First-principles data

At the r2SCAN level, the (110) surface plane of ordered Ba0.2Ca0.8S (No. 139) shows a γ_surf of 0.36 J/m².

According to r2SCAN, the (001) surface plane of Lu2Zn4ThO4S5 (No. 119) has a γ_surf of 0.74 J/m².

At the r2SCAN+rVV10 level, the (001) surface plane of CsIr2B2 (No. 139) (alternate slab termination) shows a γ_surf of 0.78 J/m².

At the r2SCAN+rVV10 level, the (211) surface plane of LaWB4 (No. 55) shows a γ_surf of 2.52 J/m².

At the r2SCAN level, the (0001) surface of TiPd3Cu2 (P-3m1) shows a γ_surf of 1.65 J/m².

At the r2SCAN level, the (100) surface plane of Cs2PdSi5S12 (No. 140) shows a γ_surf of 0.07 J/m².

At the r2SCAN level, the (11-1) surface plane of CuGe2P3 (No. 9) shows a γ_surf of 0.91 J/m².

At the r2SCAN level, the (001) surface plane of Sr3Ti2O7 (No. 123) shows a γ_surf of 0.75 J/m².

According to r2SCAN+U, the (213) surface of Cu2ZrO4 (I41/a) has a γ_surf of 1.53 J/m².

At the r2SCAN level, the (331) surface plane of Heusler Pd2TiAl shows a γ_surf of 1.75 J/m².

According to r2SCAN+rVV10, the (01-15) surface plane of ordered SnSe0.5S0.5 (No. 160) has a γ_surf of 0.35 J/m².

According to r2SCAN, the (10-1) surface plane of Tb5ZrN6 (No. 12) has a γ_surf of 1.19 J/m².

According to r2SCAN, the (001) surface plane of Li2Zn5TiS8 (No. 81) has a γ_surf of 0.54 J/m².

According to r2SCAN, the (111) surface plane of KNbTeO6 (No. 76) (remark: may be polar) has a γ_surf of 1.07 J/m².

According to r2SCAN, the (112) surface plane of Zr5Ir3Au7 (No. 107) has a γ_surf of 1.42 J/m².

According to r2SCAN+rVV10, the (001) surface plane of Ni12GaTe20Cl3 (No. 12) (NSP calculation) has a γ_surf of 0.07 J/m².

According to r2SCAN, the (10-11) surface plane of HfTaN2 (No. 194) has a γ_surf of 1.77 J/m².

At the r2SCAN level, the (10-13) surface plane of Zr2Ta3C3N (No. 156) shows a γ_surf of 1.99 J/m².

At the r2SCAN+D4 level, the (10-13) surface plane of AlSiTe3 (No. 162) shows a γ_surf of 0.22 J/m².

According to r2SCAN, the (0001) surface plane of ScTiN (No. 166) has a γ_surf of 1.44 J/m².

At the PBEsol level, the (110) surface of TaNb11Si11B (Amm2) shows a γ_surf of 1.92 J/m².

According to r2SCAN+rVV10, the (101) surface plane of Li5MgSbSe2 (No. 44) has a γ_surf of 0.47 J/m².

According to r2SCAN, the (01-12) surface plane of NASICON-type magnesium titanium phosphate (remark: may be polar) has a γ_surf of 0.99 J/m².

At the r2SCAN level, the (102) surface of CuIn17Sb6S36 (Pm) (remark: may be polar) shows a γ_surf of 0.24 J/m².

According to r2SCAN, the (40-1) surface plane of Zn10PdO12 (No. 12) has a γ_surf of 0.89 J/m².

At the r2SCAN level, the (100) surface plane of Mg3InN (No. 221) shows a γ_surf of 0.76 J/m².

At the r2SCAN+rVV10 level, the (10-17) surface plane of MgGaSbTe (No. 160) shows a γ_surf of 0.67 J/m².

At the r2SCAN+D4 level, the (101) surface plane of GeSiSe3 (No. 14) shows a γ_surf of 0.21 J/m².

At the r2SCAN+rVV10 level, the (10-1) surface plane of NiPd7In2Al2 (No. 6) (NSP calculation) shows a γ_surf of 1.79 J/m².

At the r2SCAN level, the (310) surface plane of CuGe4Te4 (No. 215) (remark: perhaps lowered by a distortion) shows a γ_surf of 0.12 J/m².

According to r2SCAN, the (20-1) surface plane of ScNbFeAl3 (No. 8) has a γ_surf of 1.74 J/m².

According to r2SCAN, the (112) surface of Fe3NiAl4 (P4/mmm) has a γ_surf of 1.93 J/m².